Calculated properties

Calculations on Ba3EuI8 (space group I4/mmm) with r²SCAN+rVV10 yield an electron effective mass of 0.55 electron masses.

Calculations on Sc6PdSb2 (space group P-62m) with r2SCAN meta-GGA yield a mean Bader basin volume (Sc) of 14.1 Å³, a mean Bader basin volume (Pd) of 38.5 Å³ and a mean Bader basin volume (Sb) of 40.1 Å³.

Calculations on Li3Zn2Sn4 (space group P6_3/mmc) with r2SCAN meta-GGA yield an interband ε2 (3 eV) of 23 and an interband ε2 (5 eV) of 5.1.

With r2SCAN meta-GGA, we obtain for K3EuSi2O7 (space group P6_3/mmc) a field gradient Vzz (Si) of 2.50 ×10²¹ V/m² and a field gradient's asymmetry (Si) of 0.00.

With r²SCAN+rVV10 shifted to the HSE06 gap, we obtain for C20H26N4O6S2 (space group P-1) a theoretical onset above band gap of 0.01 eV, an onset of direct absorption at 10 per μm of 3.02 eV, a direct absorption at 589 nm of 0.00 per μm and an efficiency of an ideal solar cell 0.5 μm thick by direct absorption of 4.3 %.

With r2SCAN meta-GGA, we obtain for HfMn8Al3 (space group P3m1) a sizes of spin moments (with spin-orbit coupling, Hf) of 0.17 μB.

With r²SCAN+rVV10, we obtain for C10H9N3OS (space group P-1) a gap slope with pressure of -19.2 meV/GPa, a theoretical gap slope with log volume of 0.20 eV, a theoretical least direct gap slope with log volume of 0.06 eV and a hydrostatic bulk modulus of 10.4 GPa.

With r2SCAN meta-GGA, we obtain for ZnIn5Ga4 (space group C2/m) a formation energy of 0.09 eV per atom.

Calculations on LaMnInSe3 (space group Cmcm) with r2SCAN meta-GGA yield a mean spins with what they induce (Mn) of 4.91 μB.

With r²SCAN shifted to the HSE06 gap, we obtain for BiMg2AlO6 (space group R3) a refractive index at long wavelengths of 2.02, an electronic permittivity of 4.09, a refractive index at 589 nm of 2.11, a birefringence at long wavelengths of 0.012, a birefringence at 589 nm of 0.003 and a Abbe number of 14.

With HSE06 hybrid DFT, we obtain for HgV2O6 (space group Pbca) a theoretical band gap of 3.39 eV.

With r²SCAN shifted to the HSE06 gap, we obtain for Aurivillius-phase BaBi2Ta2O9 (space group I4/mmm) an onset of direct absorption at 1 per μm of 4.25 eV, a theoretical onset above band gap of 0.72 eV, an onset of direct absorption at 10 per μm of 4.89 eV, a direct absorption at 589 nm of 0.00 per μm and an efficiency of an ideal solar cell 0.5 μm thick by direct absorption of 0.0 %.

With r²SCAN+rVV10 shifted to the HSE06 gap, we obtain for C15H12N2OS (space group P-1) an onset of direct absorption at 1 per μm of 3.71 eV, a theoretical onset above band gap of 0.12 eV, an onset of direct absorption at 10 per μm of 3.98 eV, a direct absorption at 589 nm of 0.00 per μm and an efficiency of an ideal solar cell 0.5 μm thick by direct absorption of 0.5 %.

Calculations on RbLi3Te2 (space group C2/m) with r²SCAN+rVV10 shifted to the HSE06 gap yield a refractive index at 589 nm (nearly perpendicular to the bc plane) of 2.25, a refractive index at 589 nm (along b) of 2.26 and a refractive index at 589 nm (at 6° from c) of 2.27.

Calculations on Cs5PTe (space group P4/mmm) with HSE06 hybrid DFT yield a theoretical least direct gap of 1.24 eV, a theoretical band gap with spin-orbit coupling of 0.76 eV and a theoretical least direct gap with spin-orbit coupling of 1.23 eV.

With r²SCAN shifted to the HSE06 gap, we obtain for NdPS4 (space group I4_1/acd) a refractive index at long wavelengths of 2.33, an electronic permittivity of 5.42, a refractive index at 589 nm of 2.43, a birefringence at long wavelengths of 0.039, a birefringence at 589 nm of 0.045 and a Abbe number of 16.